Compound & Space group & System & Method & Remark & Result \\
\hline
unsupported (100) thin film of I41/amd anatase TiO2 with a thickness of 8 metal-atom layers & - & 2×1 lateral supercell (A = 72 Å²), top and bottom surfaces each carrying 4 HCl & one-shot HSE06 on r2SCAN+rVV10 orbitals and geometries & not checked against measurements & surface energy per unit area (mean of both faces, relative to the crystal and free HCl at 0 K) -0.17 J m-2; reaction energy per HCl taken up by the bare film (negative if exothermic) -0.968 eV \\
cubic-derived (Fm-3m) ZrO2 (111) film with 5 layers of metal ions and vacuum on both sides & - & clean surface, symmetry-constrained & one-shot HSE06 on r2SCAN+rVV10 orbitals and geometries & not checked against measurements; keeps its phase only while its symmetry is held & surface energy per unit area (mean of both faces) 0.97 J m-2; E_rel (reference: bulk monoclinic P21/c) 444.0 meV per cation \\
nonpolar o-phase (Pbcn) HfO2 (111) film with 8 layers of metal ions and vacuum on both sides & - & Miller indices referred to a 4.9 × 5.7 × 5.2 Å cell, clean surface & one-shot HSE06 on r2SCAN+rVV10 orbitals and geometries & not checked against measurements & surface energy per unit area (mean of both faces) 1.35 J m-2; E_rel (reference: bulk monoclinic P21/c) 319.2 meV per cation; E(parent bulk) − E(monoclinic P21/c bulk) 65.4 meV per cation \\
(10-10) slab in vacuum with 5 cation layers cleaved from bulk wurtzite ZnO (space group P6_3mc) & - & without adsorbed species & r2SCAN on r2SCAN+rVV10 geometries & not checked against measurements & surface energy per unit area (mean of both faces) 1.12 J m-2; relative energy (bulk P63mc wurtzite taken as zero) 234.4 meV per cation; unsigned vacuum potential jump ΔV_vac between opposite faces 0.01 eV \\
a free-standing (100) film of 6 cation layers cut from monoclinic (P21/c) Hf0.5Zr0.5O2 & - & Hf and Zr in alternate planes, with 2 × (O replaced by 2 F) on each face per 27 Å² cell & one-shot HSE06 on r2SCAN+rVV10 orbitals and geometries & not checked against measurements & surface energy per unit area (mean of both faces, relative to the crystal and free HF and H2O at 0 K) -0.83 J m-2; energy measured from bulk monoclinic (P21/c) and reservoirs of free HF and H2O at 0 K -237.9 meV per cation; reaction energy ΔE_r of the pristine film with HF, releasing H2O, per O replaced by 2 F (negative if favourable) -2.185 eV; ionisation potential shift relative to the clean slab (measured from the bulk valence band maximum, averaged over the two faces) -0.19 eV \\
isolated slab of 8 cation layers cleaved from bulk α-Al2O3 (corundum, R-3c) along the (0001) plane & - & 4.8 × 4.8 × 13.0 Å cell setting, bare surfaces, lateral lattice parameters relaxed, areas from the unrelaxed slab & PBEsol on r2SCAN+rVV10 geometries & not checked against measurements & surface energy per unit area (mean of both faces) 1.77 J m-2; energy relative to the bulk α (corundum, R-3c) phase 270.0 meV per cation; unsigned vacuum potential jump ΔV_vac between opposite faces 0.00 eV \\
(1 1 1)-oriented cubic nickel monoaluminide surface & Pm-3m & outer planes as cut: Ni/Al/Ni/Al at depths of 0.0/0.8/1.7/2.5 Å & rev-vdW-DF2 & not checked against measurements & surface energy per unit area (at mid-range chemical potentials) 2.34 J m-2; surface energy per unit area (Al-poor limit) 2.19 J m-2; surface energy per unit area (Al-rich limit) 2.48 J m-2 \\
CoSi & P213 & (201) surface, outer planes as cut: Si/Si/Si/Si at depths of 0.0/0.3/0.6/0.9 Å & rev-vdW-DF2 & not checked against measurements & surface energy per unit area (at mid-range chemical potentials) 2.38 J m-2; surface energy per unit area (Si-poor limit) 2.69 J m-2; surface energy per unit area (Si-rich limit) 2.07 J m-2 \\
free-standing (100) film of 6 cation layers cut from body-centred tetragonal (P42/mnm) AlN & - & Miller indices referred to a 5.3 × 5.3 × 3.1 Å cell, clean surface & LDA on r2SCAN+rVV10 geometries & not checked against measurements & surface energy per unit area (mean of both faces) 1.78 J m-2; relative energy (bulk P63mc wurtzite taken as zero) 383.7 meV per cation; energy of the crystal that it was cut from relative to the bulk wurtzite (P63mc) phase 81.2 meV per cation; unsigned vacuum potential jump ΔV_vac between opposite faces 0.00 eV \\